First-principles data

According to PBEsol on r²SCAN geometries, slip by 1/3[1-100] on the (0001) plane in hexagonal Ti [P6_3/mmc] (under 2% tensile biaxial strain in the plane) (remark: not checked against measurements) has a γ_usf with in-plane atomic positions held fixed and relaxation along the plane normal of 431 mJ/m² and a generalized stacking fault energy (GSFE) at the end of the slip path, relaxed only normal to the fault plane of 343 mJ/m².
At the PBEsol on r²SCAN geometries level, slip by 1/2[1-10] on the (111) plane in cubic InP [F-43m] (in the shuffle set, under 3% tensile strain along the plane's normal, counting the work against that constant stress) (remark: not checked against measurements) shows a γ_usf with in-plane atomic positions held fixed and relaxation along the plane normal of 914 mJ/m².
According to LDA on r²SCAN geometries, slip by 1/3[2-1-10] on the (0001) plane in hexagonal Cd [P6_3/mmc] (remark: not checked against measurements; the true top may lie between two points) has a γ_usf, relaxed parallel as well as perpendicular to the slip plane of 80.2 mJ/m².
According to LDA on r²SCAN geometries, slip by 1/3[2-1-10] on the (0001) plane in hexagonal Y [P6_3/mmc] (remark: not checked against measurements) has a γ_usf, relaxed parallel as well as perpendicular to the slip plane of 150 mJ/m².
According to r²SCAN, slip by 1/6[11-2] on (111) in C [Fd-3m] (in the glide set, with 2×10²⁰ free electrons per cm³) (remark: not checked against measurements) has a γ_usf with in-plane atomic positions held fixed and relaxation along the plane normal of 5674 mJ/m², a position of the unstable stacking fault as a fraction of the slip vector (normal relaxation only) of 0.5, a maximum restoring stress, relaxation along the plane normal only of 135.11 GPa and a generalized stacking fault energy (GSFE) at the end of the slip path, relaxed only normal to the fault plane of 305 mJ/m².
According to PBEsol on r²SCAN geometries, slip by 1/3[1-100] on the (0001) plane in hexagonal Re [P6_3/mmc] (under 3% tensile strain along the plane's normal, counting the work against that constant stress) (remark: not checked against measurements; the crystal is soft or unstable, so it depends on the cell's height) has a γ_usf with in-plane atomic positions held fixed and relaxation along the plane normal of 629 mJ/m² and a generalized stacking fault energy (GSFE) at the end of the slip path, relaxed only normal to the fault plane of 197 mJ/m².
At the r²SCAN level, slip by 1/6[11-2] on the (111) plane in cubic Ru [Fm-3m] (under 2% compressive biaxial strain in the plane) (remark: not checked against measurements) shows a γ_usf with in-plane atomic positions held fixed and relaxation along the plane normal of 608 mJ/m², a position of the unstable stacking fault as a fraction of the slip vector (normal relaxation only) of 0.48, a maximum restoring stress, relaxation along the plane normal only of 13.02 GPa and a generalized stacking fault energy (GSFE) at the end of the slip path, relaxed only normal to the fault plane of -454 mJ/m².
At the r²SCAN level, slip along [0001] on the (01-10) plane of hexagonal MoC [P-6m2] (remark: not checked against measurements) shows a γ_usf with in-plane atomic positions held fixed and relaxation along the plane normal of 2397 mJ/m², a position of the unstable stacking fault as a fraction of the slip vector (normal relaxation only) of 0.5 and a maximum restoring stress, relaxation along the plane normal only of 31.43 GPa.
At the LDA on r²SCAN geometries level, slip by 1/6[11-2] on the (111) plane in cubic BN [F-43m] (in the glide set, with 2×10²⁰ free electrons per cm³) (remark: not checked against measurements) shows a γ_usf with in-plane atomic positions held fixed and relaxation along the plane normal of 3739 mJ/m² and a generalized stacking fault energy (GSFE) at the end of the slip path, relaxed only normal to the fault plane of 202 mJ/m².
At the HSE06 on r²SCAN geometries level, slip by 1/6[11-2] on the (111) plane in cubic Ge [Fd-3m] (in the glide set, under 2% compressive biaxial strain in the plane) (remark: not checked against measurements; the cell has little or no gap) shows a γ_usf with in-plane atomic positions held fixed and relaxation along the plane normal of 1804 mJ/m² and a generalized stacking fault energy (GSFE) at the end of the slip path, relaxed only normal to the fault plane of 45.2 mJ/m².
According to PBEsol on r²SCAN geometries, slip by 1/3[-12-10] on the (10-10) plane in hexagonal Si [P6_3/mmc] (between atomic planes 2.21 Å apart) (remark: not checked against measurements) has a γ_usf with in-plane atomic positions held fixed and relaxation along the plane normal of 1496 mJ/m².
At the LDA on r²SCAN geometries level, slip by 1/2[1-10] on the (111) plane in tetragonal TiAl [P4/mmm] (under 2% compressive biaxial strain in the plane) (remark: not checked against measurements) shows a γ_usf with in-plane atomic positions held fixed and relaxation along the plane normal of 935 mJ/m².
At the HSE06 on r²SCAN geometries level, slip by 1/2[1-10] on (111) in GaP [F-43m] (in the shuffle set, with 10×10²⁰ free electrons per cm³) (remark: not checked against measurements) shows a γ_usf, relaxed parallel as well as perpendicular to the slip plane of 1083 mJ/m².
According to PBEsol on r²SCAN geometries, slip by 1/2[1-10] on the (111) plane in cubic GaAs [F-43m] (in the shuffle set) (remark: not checked against measurements) has a γ_usf, relaxed parallel as well as perpendicular to the slip plane of 1052 mJ/m².
At the PBEsol on r²SCAN geometries level, slip along [001] on the (110) plane of cubic IrAl [Pm-3m] (under 2% tensile biaxial strain in the plane) (remark: not checked against measurements) shows a γ_usf with in-plane atomic positions held fixed and relaxation along the plane normal of 1911 mJ/m².
At the LDA on r²SCAN geometries level, slip along [001] on the (110) plane of cubic RuTi [Pm-3m] (remark: not checked against measurements) shows a γ_usf with in-plane atomic positions held fixed and relaxation along the plane normal of 2183 mJ/m².
According to r²SCAN, slip by 1/3[1-100] on the (0001) plane in hexagonal Os [P6_3/mmc] (under 2% tensile biaxial strain in the plane) (remark: not checked against measurements) has a γ_usf with in-plane atomic positions held fixed and relaxation along the plane normal of 1403 mJ/m², a position of the unstable stacking fault as a fraction of the slip vector (normal relaxation only) of 0.56, a maximum restoring stress, relaxation along the plane normal only of 25.30 GPa and a generalized stacking fault energy (GSFE) at the end of the slip path, relaxed only normal to the fault plane of 912 mJ/m².
According to HSE06 on r²SCAN geometries, slip by 1/2[110] on the (001) plane in cubic SiC [F-43m] (between atomic planes 1.09 Å apart) (remark: not checked against measurements; the cell has little or no gap) has a γ_usf with in-plane atomic positions held fixed and relaxation along the plane normal of 7872 mJ/m².
According to r²SCAN, slip along [100] on the (011) plane of tetragonal WSi2 [I4/mmm] (between atomic planes 0.99 Å apart, under 2% compressive biaxial strain in the plane) (remark: not checked against measurements) has a γ_usf with in-plane atomic positions held fixed and relaxation along the plane normal of 2274 mJ/m², a position of the unstable stacking fault as a fraction of the slip vector (normal relaxation only) of 0.5 and a maximum restoring stress, relaxation along the plane normal only of 26.11 GPa.
At the r²SCAN level, slip by 1/2[1-10] on the (111) plane in cubic NiSi2 [Fm-3m] (between atomic planes 0.78 Å apart, between its closer planes) (remark: not checked against measurements) shows a γ_usf with in-plane atomic positions held fixed and relaxation along the plane normal of 2278 mJ/m², a position of the unstable stacking fault as a fraction of the slip vector (normal relaxation only) of 0.5 and a maximum restoring stress, relaxation along the plane normal only of 30.05 GPa.
According to PBEsol on r²SCAN geometries, slip by 1/2[1-10] on (111) in PtAl2 [Fm-3m] (between atomic planes 1.71 Å apart) (remark: not checked against measurements) has a γ_usf with in-plane atomic positions held fixed and relaxation along the plane normal of 1312 mJ/m².
At the HSE06 on r²SCAN geometries level, slip by 1/6[11-2] on the (111) plane in cubic GaSb [F-43m] (in the glide set, with 2×10²⁰ free electrons per cm³) (remark: not checked against measurements; the cell has little or no gap) shows a γ_usf with in-plane atomic positions held fixed and relaxation along the plane normal of 1149 mJ/m² and a generalized stacking fault energy (GSFE) at the end of the slip path, relaxed only normal to the fault plane of 44.9 mJ/m².
At the HSE06 on r²SCAN geometries level, slip by 1/2[1-10] on the (111) plane in cubic BAs [F-43m] (in the shuffle set) (remark: not checked against measurements) shows a γ_usf, relaxed parallel as well as perpendicular to the slip plane of 3174 mJ/m².
According to LDA on r²SCAN geometries, slip by 1/6[11-2] on the (111) plane in cubic InAs [F-43m] (in the glide set, under 2% tensile biaxial strain in the plane) (remark: not checked against measurements) has a γ_usf with in-plane atomic positions held fixed and relaxation along the plane normal of 1016 mJ/m² and a generalized stacking fault energy (GSFE) at the end of the slip path, relaxed only normal to the fault plane of 45.8 mJ/m².